DFT results

Q: What does DFT (LDA) give for a (11-20)-oriented ordered Cd0.8Zn0.2S surface [R3m, No. 160] (d_slab = 6.1 Å)?
A: The electron affinity χ is 4.18 eV.